First-principles data

4H-SiC in P63mc, vanadium (V, which isn't a vacancy) on Si's site next to a vacancy of Si, 4H polytype, charge -2, spin 1/2, on the hexagonal site of Si and the quasi-cubic site of Si, about C1 symmetry, nucleus: C with 4 Si at 1.87 to 1.91 Å, 2.93 Å from the atom with the most spin / HSE (remark: the ground state is unsure) / A_iso(¹³C): 13.4 MHz / anisotropic ¹³C HFC A_aniso (A∥ = A_iso + 2A_aniso): 3.18 MHz / net unpaired spin inside the atomic Voronoi polyhedron: 0.029 electrons / spin-up minus spin-down s occupation in the atom's PAW sphere: 0.002 electrons / integrated p spin density inside the atomic PAW sphere: 0.016 electrons
cubic C in Fd-3m, Li(C), charge 0, spin 3/2, about C3v symmetry, nucleus: C with 4 C at 1.53 to 1.55 Å, 4.52 Å from the atom with the most spin, mean of 6 alike / PBEsol on HSE06 geometries / A_iso(¹³C): 7.96 MHz / anisotropic ¹³C HFC A_aniso (A∥ = A_iso + 2A_aniso): 1.71 MHz / net unpaired spin inside the atomic Voronoi polyhedron: 0.037 electrons